DFT results

formula & space group & system & method & remark & result & experiment \\
\hline
4H-ZnS & P63mc & (11-20) surface, 9.6 Å film & DFT (PBE) & - & surface energy 0.39 J/m² & - \\
SiGe5N8 & Pm, #6 & neutral N monovacancy (VN) (site 7 of 8), 28-atom cell & rSCAN & doubtful: the moment doesn't fit the electron count, so bands are partly filled on this k-mesh & net spin magnetic moment per cell 0.501 μ_B; largest local spin magnetic moment μ_spin 0.074 μ_B & - \\
Cu2Sb & P4/nmm & (100) surface, 4.0 Å film & DFT (PBEsol) & - & average nearest-neighbor distance 2.503 Å; slab thickness between the outermost nuclei 2.978 Å; minimum interatomic distance 2.422 Å & - \\
cassiterite (stannic oxide) & - & (100) facet, 12.1 Å film & DFT (PBE) & - & electron affinity χ 6.68 eV & SnO2 (P42/mnm): electron affinity 4.8 eV \\